| crystal | symmetry | system | theory | remark | result |
|---|---|---|---|---|---|
| Ruddlesden-Popper phase Sr$_4$Hf$_3$O$_{10}$ | - | P21/c space group, no applied stress, a ≤ b in the frame of the ideal RP cell | PBEsol on r²SCAN+rVV10 geometries | not checked against measurements; the Ruddlesden-Popper cell can't hold tilts that may lower it | average a-axis dynamical effective charge of oxygen -2.68 e; mean Born effective charge Z*$_{bb}$ of O -2.68 e; mean cc component of the Born effective charge tensor of O -2.65 e |
| α-cristobalite SiO2(101) with 4.9 F per nm² | - | surface Si atom (bonded to 4 O; 2.4 Å below the surface's top heavy atom; one of 4 alike) | PBEsol ΔSCF on r²SCAN+rVV10 geometries | its lab check passed, but had no case like this | Si 2p3/2 XPS binding energy on the vacuum scale with single-line experimental calibration 109.54 eV; Si 2p3/2 binding energy shift relative to the substrate peak 0.04 eV |
| Ti(OiPr)4 adsorbed on amorphous Si3N4 with 4.3 NH2 and 4.3 NH per nm² | - | coverage 0.43 per nm², intact | r²SCAN+rVV10 | partly dissociated, with a bond stretched by over 18%; one small patch, and a learned potential made the glass; the surface is metastable, as it has a lower form; a bond of the surface opens | E$_{def}$(surface) 2.66 eV; distortion energy of the adsorbate, E$_{dist}$,ads 1.84 eV; ΔE$_{int}$ of the deformed adsorbate and slab -6.19 eV; nonlocal vdW term of the adsorption energy -0.92 eV |
| W/Si(100)-p(2×2) (single adatom, clean surface with buckled dimers) | - | - | rev-vdW-DF2 | the same calculation in r2SCAN+rVV10 missed its lab check on barriers; it lies within the top layers, so is no ordinary adatom; assumes that the spin changes freely along the path | hopping barrier along the easiest diffusion direction 2.461 eV |
| Al$_2$NiSc | Cmcm | - | r²SCAN + Boltzmann transport | this method missed its lab check | EMFP at 295 K, ∥ a (ρλ product / phonon-limited resistivity) 10.3 nm; EMFP at 295 K, ∥ b (ρλ product / phonon-limited resistivity) 7.70 nm; λ$_c$ at 295 K, electron mean free path from (ρλ)_c/ρ$_{ph}$,c 9.99 nm; current-weighted electron MFP along a at 295 K 11.4 nm; λ$_e$ along b (current-weighted, T = 295 K) 8.62 nm; current-weighted electron mean free path along the c axis at 295 K 10.6 nm |
| Mo$_5$Si$_3$ | I4/mcm | off-center N_Mo, Mo 4b site | RPBE | not checked against measurements | relative formation energy of N (most stable site = 0) under extreme Mo-rich conditions, at which a native defect forms at no energy cost 0.97 eV; relative formation energy of N (most stable site = 0) under extreme Si-rich conditions, at which a native defect forms at no energy cost 0.00 eV; E$_f$ − E$_f$,min for N sites at mid-range chemical potentials 0.14 eV |
| gas-phase dissociative ionization e⁻ + SiMe2(OSiMe3) → SiMe2⁺ + OSiMe3 + 2 e⁻ | - | - | CCSD(T)//ωB97X-D3(BJ) | not checked against measurements | thermochemical onset at 0 K 12.46 eV |
| amorphous In-Ga-Zn-O (In:Ga:Zn = 3:1:1) | - | O atom (bonded to 2 In, 1 Ga and 1 Zn; 3.92 Å from the defect) at interstitial H (charge -1; as H on metal; nearest metals In at 1.9 Å, In at 1.9 Å, Ga at 2.7 Å, Zn at 3.0 Å and Zn at 3.0 Å) | LAK on r²SCAN geometries | such values missed their lab check; a learned potential made the glass; usually not the lowest form at this charge; includes a lasting rearrangement of the glass | ¹⁷O quadrupolar coupling constant C_Q 2.38 MHz |
| wurtzite BeO | P6$_3$mc | Si$_\text{i}$ center | DD-RSH-CAM | a lower state may be missing; the host's gap may be too wide; this method missed its lab check | E(+4/+2) - E$_{VBM}$ 5.36 eV; E$_{CBM}$ - E(+4/+2) 6.32 eV; E(+2/0) - E$_{VBM}$ 7.63 eV; E$_{CBM}$ - E(+2/0) 4.04 eV; acceptor ionization energy (0/-1) 7.99 eV; E$_{CBM}$ - E(0/-1) 3.68 eV |
| Co substitutional at the S site of freestanding single-layer 2H-MoS$_2$ | - | - | r²SCAN+rVV10+SOC | such values missed their lab check | E(+1/0) - E$_{VBM}$ 0.43 eV; donor ionization energy (+1/0) 1.30 eV; charge-state transition energy E(+1/0) on the absolute vacuum scale -5.70 eV; acceptor ionization energy (0/-1) 1.69 eV; E$_{CBM}$ - E(0/-1) 0.04 eV; charge-state transition energy E(0/-1) on the absolute vacuum scale -4.44 eV |
| polar orthorhombic (Pca21) HfO$_2$ with Ca on 3.12% of the cation sites and compensating vacancies on 1.56% of the O sites | - | (001) film, -2% biaxial strain, Hf$_{31}$CaO$_{63}$ SQS cell, homogeneous polarization switching via the tetragonal phase | DFT (r2SCAN) | the same calculation in r2SCAN+rVV10 missed its lab check; real films switch at far lower fields | E$_c$ (intrinsic, max. path slope, forward) 15.2 MV/cm; homogeneous-switching coercive field from the path's steepest slope, backward 12.8 MV/cm |
| Mo | Im$\bar{3}$m | Zn_Mo at the 71° mixed 1/2⟨111⟩ dislocation, b = 1/2⟨111⟩, line direction ⟨111⟩, slip plane (110), defect spacing of 8.1 Å along the line | DFT (PBEsol) | the same calculation in r2SCAN missed its lab check in other metals | dislocation binding energy E$_b$ (E$_b$ > 0 means attraction) 0.68 eV |
| wurtzite ZnO | P63mc | C on O's site, charge -1, Cs symmetry, local vibrational mode: the highest of 3, mainly a stretch of Zn-C | DFT (r2SCAN) | its lab check passed, but had no case like this | change in harmonic wavenumber when the defect's carbon-12 atom is replaced by carbon-13 -20.0 cm^-1 |
| the gas-phase abstraction RuF5 + SiCl3 → RuF4 + SiCl3F | - | - | ωB97X-D3(BJ) | - | ΔS$_{rxn}$ at 298 K and 1 bar -5.9 J/(mol K); zero-point energy correction to the reaction enthalpy 1.6 kJ mol⁻¹ |
| Pd_ad on Pd/Si-terminated Pd$_2$Si(11$\bar{2}$1) (Fe$_2$P type) | - | outermost atoms shifted to the lowest-energy configuration found without enlarging the as-cut cell | DFT (PBEsol) | not checked against measurements; the crystal distorts easily, so it may depend on the cell | 300 °C effective formation energy referred to the bulk crystal at stoichiometry 0.96 eV |
| solid Nb(C8H5F3NO)(OiPr)4 (C8H5F3NO has SMILES [O-]C(=Cc1ccccn1)C(F)(F)F) | - | molecular solid, space group: P21/c, formula units per primitive cell: 4 | r²SCAN+rVV10//rev-vdW-DF2 | the same calculation in rev-vdW-DF2 missed its lab check on differences between like compounds | static-lattice sublimation energy 146.1 kJ mol⁻¹; ΔH$_{subl}$ at 298 K (est., static energy less 2RT) 141.2 kJ mol⁻¹ |